Computed values

ordered In0.5Ga0.5Te0.5Se0.5, free-standing 2D crystal | DFT-PBEsol (remark: doubtful) | ionization energy 5.36 eV
Co2Al5 (C2/m) | DFT-PBE | density of states within about 0.2 eV of the Fermi level 0.407 states/eV per atom